Computed values

calcium aluminum tantalum nitride (Ca2AlTaN4) (I-4, #82)
functional: HSE06, of the electrons alone, at long wavelengths
birefringence: 0.007
refractive index: 2.201

BeHgSi2As4 (I-4)
functional: HSEsol, of the electrons alone, at long wavelengths
birefringence: 0.010
refractive index: 3.358

cerium hafnium zirconium oxide (CeHf3Zr4O16) (I-4m2, #119)
functional: r2SCAN, of the electrons alone, at long wavelengths
birefringence: 0.083
refractive index: 2.291

barium lead hafnium sulfide (BaPbHf2S6) (Pmn21, #31)
functional: HSEsol, of the electrons alone, at long wavelengths
birefringence: 0.023
refractive index: 2.906

BiAsO3 (P21/c, #14)
functional: r2SCAN, of the electrons alone, at long wavelengths
birefringence: 0.098
refractive index: 2.241

johachidolite CaAlB3O7
functional: r2SCAN, of the electrons alone, at long wavelengths
birefringence: 0.010
refractive index: 1.733
observed: refractive index = 1.717 (johachidolite, at 589 nm, single value)

KHI2 (R-3m, #166)
functional: r2SCANh, of the electrons alone, at long wavelengths
birefringence: 0.366
refractive index: 1.617

Ba12Hf6Zr5TiO36 (P-3m1, #164)
functional: r2SCAN, of the electrons alone, at long wavelengths
birefringence: 0.003
refractive index: 2.124

Te2Se (R3m, #160)
functional: HSE06+D3, of the electrons alone, at long wavelengths
birefringence: 1.377
refractive index: 4.968

CaCu2SnGeTe4 (Cm, #8)
functional: r2SCAN, of the electrons alone, at long wavelengths
birefringence: 0.750
refractive index: 4.271

cobalt tin tantalum oxide (CoSnTa2O8) (C2/c, #15)
functional: HSE06, on the structure from r2SCAN+U, of the electrons alone, at long wavelengths
birefringence: 0.081
refractive index: 2.099

LiYMgWN4 (Pna21)
functional: r2SCAN, of the electrons alone, at long wavelengths
birefringence: 0.056
refractive index: 2.256